Simulation summary

With RPA@r2SCAN, we obtain for NaInRuH6 in P312 a formation energy per atom of -0.06 eV/atom.
With PBEsol, we obtain for MgZn4SeTe4 in R3m (remark: doubtful) a total (electronic + ionic) dielectric constant of 10.9.
With LDA, we obtain for ordered Hf₀.₅Zr₀.₅V₅ in C2/m (under biaxial strain of -0.8% in the (001) plane) an average DOS within approximately ±0.4 eV of the Fermi level of 1.649 states/eV per atom.
With r2SCAN, we obtain for Mg₂CdSc₆In₃ in C2/m (under biaxial strain of +1.2% in the (100) plane) a mean atomic volume of 22.6 Å³ per atom.